First-principles data

Task: estimate the PBEsol result for ZrW4Mo5 (P4/mmm).
Answer: DOS near E$_F$ (about ±0.2 eV) 0.573 states/eV per atom, polycrystalline shear modulus in the Voigt-Reuss-Hill approximation 118.3 GPa, VRH-averaged elastic modulus E 308.4 GPa, C$_{11}$ 473.6 GPa, C$_{12}$ 160.8 GPa and C$_{13}$ 163.2 GPa

Q: What does optB88-vdW give for Au$_8$Zn$_2$Sn(110) surface (C2/m, No. 12) (7.7 Å film)?
A: The DOS near E$_F$ (about ±0.2 eV) is 0.317 states/eV per atom.

Task: estimate the mBEEF result for CaYAuSn(110) surface (F-43m, No. 216) (12.9 Å film).
Answer: DOS near E$_F$ (about ±0.2 eV) 0.388 states/eV per atom

Task: estimate the HSE06 result for NbW$_3$Mo (Fmm2, No. 42).
Answer: DOS near E$_F$ (about ±0.2 eV) 0.337 states/eV per atom

Task: estimate the HSE06 result for a (100)-oriented film of BaGa$_3$Al (about 11 Å thick, with Mg for the outermost Al) (remark: doubtful).
Answer: DOS near E$_F$ (about ±0.2 eV) 0.401 states/eV per atom

Q: What does HSE06 give for ScPd$_2$Cu(100) surface (I4/mmm, No. 139) (6.0 Å film) (remark: doubtful)?
A: The DOS near E$_F$ (about ±0.2 eV) is 0.293 states/eV per atom.

Q: What does LDA give for Rb$_2$TcCl$_2$Br$_4$(101) surface (I4/mmm, No. 139) (11.7 Å film)?
A: The DOS near E$_F$ (about ±0.2 eV) is 1.169 states/eV per atom.

Q: What does LDA give for Pb$_2$RuBiO$_6$(001) surface (P2$_1$/c, No. 14) (8.3 Å film) (remark: not the ground state)?
A: The DOS near E$_F$ (about ±0.2 eV) is 0.376 states/eV per atom, the spin polarisation near the Fermi level is 17.07 % and the maximum site-projected spin moment is 1.381 Bohr magnetons.

Q: What does optB86b-vdW give for ZrSeTe (P6$_3$mc, No. 186)?
A: The DOS near E$_F$ (about ±0.2 eV) is 0.240 states/eV per atom.

Q: What does HSE06 give for Mg$_2$NiGa$_3$(010) surface (Cmcm, No. 63) (12.7 Å film)?
A: The DOS near E$_F$ (about ±0.2 eV) is 0.328 states/eV per atom.

Q: What does optB88-vdW give for a sheet of HfZr2STe5 (Cm) (2 layers)?
A: The DOS near E$_F$ (about ±0.2 eV) is 0.226 states/eV per atom.

Task: estimate the r²SCAN result for a (100)-oriented film of YNi$_2$Sb$_2$ (about 9 Å thick (on the ordered crystal's own axes), with Fe for the outermost Ni).
Answer: DOS near E$_F$ (about ±0.2 eV) 0.552 states/eV per atom, spin polarisation near the Fermi level -12.00 % and maximum site-projected spin moment 2.763 Bohr magnetons

Q: What does LDA give for Co$_2$AlSi (P4/mmm, No. 123)?
A: The DOS near E$_F$ (about ±0.2 eV) is 0.477 states/eV per atom and the mean Fermi velocity ⟨v$_F$⟩ is 3.616 10⁵ m/s.

Task: estimate the r²SCAN result for a (10-11)-oriented film of MgAg$_3$Ga$_3$ (about 13 Å thick (on the ordered crystal's own axes)) (remark: doubtful).
Answer: DOS near E$_F$ (about ±0.2 eV) 0.264 states/eV per atom

Q: What does HSE06 give for a (110) film of YAuCuIn (about 10 Å thick) (remark: doubtful)?
A: The DOS near E$_F$ (about ±0.2 eV) is 0.429 states/eV per atom.

Q: What does PBEsol+SOC give for Heusler UNi$_2$Sn(110) surface (4.5 Å film)?
A: The DOS near E$_F$ (about ±0.2 eV) is 2.002 states/eV per atom, the maximum site-projected spin moment is 1.462 Bohr magnetons and the largest absolute orbital contribution to an atom's magnetic moment is 1.968 Bohr magnetons.